Computed values

SevenNet-l3i5 (machine-learned potential) gives the InGa2BAs4(11-20) surface (#160) (film 9.8 angstroms in thickness) a surface energy of 0.2 J/m².
MS1 predicts that the Ag2TeO3(001) surface (#14) (film 3.6 angstroms in thickness) (remark: doubtful: it includes the strain energy of another functional's geometry) has a surface energy of 0.1 J/m².
vdW-DF-cx gives the LaOH(110) surface (#216) (film 11.9 angstroms in thickness) (remark: doubtful: it includes the strain energy of another functional's geometry) a surface energy of 0.9 J/m².
PET-MAD-S 1.6 (machine-learned potential) predicts that the Ba2SrCa(110) surface (#216) (film 16.6 angstroms in thickness) has a surface energy of 0.4 J/m².
r²SCAN gives the CdHg2S3(100) surface (#44) (film 10.4 angstroms in thickness) a surface energy of 0.3 J/m².
r²SCAN predicts that the (010) surface of InAl2NAs2 (Cm) (7.5 Å film) has a surface energy of 0.5 J/m².
HSE gives the (0001) surface of Ta2Mo3 (R-3m) (4.6 Å film) (remark: doubtful: it includes the strain energy of another functional's geometry) a surface energy of 3.6 J/m².
SG4 predicts that the (100) surface of CaPtCuGa2 (P4/nmm) (8.5 Å film) (remark: doubtful: it includes the strain energy of another functional's geometry) has a surface energy of 1.2 J/m².
rVV10+SOC predicts that the TiAuAl(110) surface (#107) (film 8.3 angstroms in thickness) (remark: doubtful: it includes the strain energy of another functional's geometry) has a surface energy of 1.6 J/m².
GGA-PBEsol gives the BiTeS(001) surface (#12) (film 16.9 angstroms in thickness) (remark: doubtful: the k-mesh, or the interpolation on it, may be too coarse) a surface energy of 0.3 J/m².
HSE gives the (100) surface of ZrTiAs2Te2 (Imm2) (7.2 Å film) (remark: doubtful: it includes the strain energy of another functional's geometry) a surface energy of 1.1 J/m².
r²SCAN gives the ZrNb3C2N2(110) surface (#123) (film 4.5 angstroms in thickness) a surface energy of 1.5 J/m².
SCAN+rVV10 predicts that the Rh3Zn2Sb(11-20) surface (#164) (film 6.5 angstroms in thickness) (remark: doubtful: it includes the strain energy of another functional's geometry) has a surface energy of 1.6 J/m².
HSE gives the (110) surface of Mg3AgCu2 (P4/mmm) (4.4 Å film) (remark: doubtful: it includes the strain energy of another functional's geometry) a surface energy of 0.9 J/m².
r²SCAN gives the GaAl3As2Sb2(11-20) surface (#156) (film 10.4 angstroms in thickness) a surface energy of 0.5 J/m².
r²SCAN predicts that the Ag4Sn(110) surface (#87) (film 13.8 angstroms in thickness) has a surface energy of 1.0 J/m².
PET-OMAD-S (machine-learned potential) gives the (010) surface of Ga3NP2 (Imm2) (21.9 Å film) a surface energy of 0.9 J/m².
AM05 gives the ScNiAl4(110) surface (#11) (film 7.6 angstroms in thickness) (remark: doubtful: it includes the strain energy of another functional's geometry) a surface energy of 1.9 J/m².
r²SCAN gives the CaYAuSn(110) surface (#216) (film 5.2 angstroms in thickness) a surface energy of 0.7 J/m².
GGA-PBEsol predicts that the Fe5CoPt4(110) surface (#47) (film 4.3 angstroms in thickness) has a surface energy of 2.1 J/m².
GGA-PBEsol predicts that the Pd4Au3Sn(100) surface (#139) (film 8.4 angstroms in thickness) has a surface energy of 1.4 J/m².
r²SCAN gives the ScHf2Si2(100) surface (#127) (film 3.5 angstroms in thickness) a surface energy of 2.3 J/m².
r²SCAN predicts that the (001) surface of CaLa2Pd (Pnma) (9.6 Å film) has a surface energy of 0.8 J/m².
r²SCAN gives the ZnVO3(010) surface (#63) (film 20.3 angstroms in thickness) a surface energy of 0.8 J/m².